{"compound": "AgAuGe2La (100)", "space_group": "I-4m2", "system": "6.5 Å film", "method": "HISS", "remark": "doubtful: it includes the strain energy of another functional's geometry", "surface energy [J/m²]": 1.3}
{"compound": "KNaSe2Zn (001)", "space_group": "C2/c", "system": "5.4 Å film", "method": "HSE06 hybrid DFT", "surface energy [J/m²]": 0.3}
{"compound": "RhSbV (110)", "space_group": "F-43m", "system": "6.4 Å film", "method": "SevenNet-0 (machine-learned potential)", "surface energy [J/m²]": 1.1}
{"compound": "AuLaYZn (110)", "space_group": "P4mm", "system": "5.1 Å film", "method": "PET-MAD-S 1.6 (machine-learned potential)", "surface energy [J/m²]": 0.9}
{"compound": "Nb6Ta (100)", "space_group": "I4/mmm", "system": "8.2 Å film", "method": "HSE06 hybrid DFT", "remark": "doubtful: it includes the strain energy of another functional's geometry", "surface energy [J/m²]": 2.4}
{"compound": "As4GaIn3 (11-20)", "space_group": "P3m1", "system": "10.5 Å film", "method": "PBEsol+D3(BJ)", "remark": "doubtful: it includes the strain energy of another functional's geometry", "surface energy [J/m²]": 0.7}
{"compound": "GaSn2Y6 (10-10)", "space_group": "P-62m", "system": "7.1 Å film", "method": "r2SCAN meta-GGA", "surface energy [J/m²]": 1.1}
{"compound": "InNiTiZn (110)", "space_group": "F-43m", "system": "4.4 Å film", "method": "DFT-LDA", "remark": "doubtful: it includes the strain energy of another functional's geometry", "surface energy [J/m²]": 1.4}
{"compound": "PbSSeSn (010)", "space_group": "P2_1/m", "system": "6.3 Å film", "method": "TPSS", "remark": "doubtful: it includes the strain energy of another functional's geometry", "surface energy [J/m²]": 0.4}
{"compound": "In3Ir2Mg3Pt (10-10)", "space_group": "P-62m", "system": "13.2 Å film", "method": "GGA-PBEsol", "surface energy [J/m²]": 1.2}
{"compound": "Ge2PdSrZn (100)", "space_group": "I-4m2", "system": "8.5 Å film", "method": "GGA-PBEsol", "surface energy [J/m²]": 1.0}
{"compound": "CuGe2Hf (100)", "space_group": "P4/nmm", "system": "7.5 Å film", "method": "DFT-LDA", "remark": "doubtful: it includes the strain energy of another functional's geometry", "surface energy [J/m²]": 2.0}
{"compound": "CrMoV2 (110)", "space_group": "P4/mmm", "system": "8.4 Å film", "method": "r2SCAN meta-GGA", "surface energy [J/m²]": 2.9}
{"compound": "SrPtAl2", "space_group": "R-3m", "system": "(11-20) surface, 8.6 Å film", "method": "r2SCAN meta-GGA", "surface energy [J/m²]": 1.2}
{"compound": "In3SbTe2 (10-10)", "space_group": "P-3m1", "system": "14.9 Å film", "method": "r2SCAN meta-GGA", "surface energy [J/m²]": 0.4}
{"compound": "V2In", "space_group": "I4/mmm", "system": "(110) surface, 4.5 Å film", "method": "PET-OMAD-S (machine-learned potential)", "surface energy [J/m²]": 1.5}
{"compound": "Pt4RuW5 (101)", "space_group": "P4/mmm", "system": "10.8 Å film", "method": "GGA-PBEsol", "surface energy [J/m²]": 3.2}
{"compound": "Sc4Pt3Ga", "space_group": "R-3m", "system": "(11-20) surface, 11.6 Å film", "method": "HSE06 hybrid DFT", "remark": "doubtful: it includes the strain energy of another functional's geometry", "surface energy [J/m²]": 1.2}
{"compound": "GdPdIn", "space_group": "P-62m", "system": "(10-10) surface, 6.6 Å film", "method": "r2SCAN meta-GGA", "surface energy [J/m²]": 1.3}
{"compound": "AuBa2Se (001)", "space_group": "Pmmn", "system": "9.4 Å film", "method": "HSEsol", "remark": "doubtful: it includes the strain energy of another functional's geometry", "surface energy [J/m²]": 0.6}
{"compound": "Mo2NbV (110)", "space_group": "Fm-3m", "system": "6.6 Å film", "method": "HISS+SOC", "remark": "doubtful: it includes the strain energy of another functional's geometry", "surface energy [J/m²]": 3.2}
{"compound": "AlCuSTe (010)", "space_group": "Cc", "system": "7.9 Å film", "method": "SevenNet-l3i5 (machine-learned potential)", "surface energy [J/m²]": 0.3}
{"compound": "Ni2W (110)", "space_group": "Immm", "system": "8.5 Å film", "method": "HISS", "remark": "doubtful: it includes the strain energy of another functional's geometry", "surface energy [J/m²]": 2.8}
{"compound": "C5Hf4Zr (110)", "space_group": "I4/m", "system": "5.2 Å film", "method": "GGA-PBEsol", "surface energy [J/m²]": 3.2}